We ran LDA on ZrO2, tetragonal, S.G. P42/nmc, cation sites 6.25% Ba and 12.5% Nb (zero pressure, one Zr26Nb4Ba2O64 SQS) (remark: the same calculation in r2SCAN+rVV10 missed its lab check; the tetragonal cell is distorted, and is tetragonal only on average) and found that its energy relative to the polar orthorhombic Pca2_1 phase is 3.3 meV per formula unit.

We ran DD-RSH-CAM on Co_i in ordered Hf0.5Zr0.5O2 (#2) (alloy with an ordered atomic arrangement) (remark: a lower state may be missing; less sure for a partly filled d or f shell; this method missed its lab check) and found that its (3+/2+) defect level above the top of the valence band is 1.40 eV, its (3+/2+) defect level below the bottom of the conduction band is 5.13 eV, its (2+/1+) defect level above the top of the valence band is 4.37 eV and its (2+/1+) defect level below the bottom of the conduction band is 2.15 eV.